Cs2LiAlH6 (Fm-3m) by SevenNet-0+D3(BJ) (machine-learned potential) → mean atomic volume 14.6 Å^3/atom
MoSi (P4/nmm), neutral antisite Si on the Mo sublattice (Si_Mo), 32-atom host supercell by SG4 → near-Fermi-level density of states (DOS, window half-width ≈ 0.4 eV) 0.369 states/eV per atom
Pd₅Se₄ (010) (P2₁/c), 9.2-Å-thick slab by PET-OMAD-S (machine-learned potential) → surface energy per unit area 0.88 J/m^2
Ti₅MoC₄Si₂ (P3m1), neutral Si vacancy (V_Si) (next to 6 Ti), 48-atom host supercell by r²SCAN+SOC → near-Fermi-level density of states (DOS, window half-width ≈ 0.4 eV) 0.365 states/eV per atom
MgNiO₃ (0001) (R-3), 4.5-Å-thick slab by rVV10 → E_vac − E_VBM 4.50 eV
Fr₂TaSCl₅ (I4mm), Se at the Cl position (Se_Cl) (site 1 of 2), 1 out of 20 by BEEF-vdW → total magnetization of the cell 1.002 μ_B, maximum site-projected spin moment 0.517 μ_B
TiNbMoAl₂ (P-1) by r²SCAN → ΔEf -0.28 eV/atom
Ta₂GaC MAX phase (P6₃/mmc) by vdW-DF3-opt2 → near-Fermi-level density of states (DOS, window half-width ≈ 0.4 eV) 0.354 states/eV per atom